Computed values

(110) ZnF$_{2}$, vacancy left by removing a top Zn atom (originally bonded to 5 F) and 2 F, 1.65 nm² cell by r2SCAN+rVV10 (remark: not checked against measurements) → change in energy once the other metal atoms can change sites -0.69 eV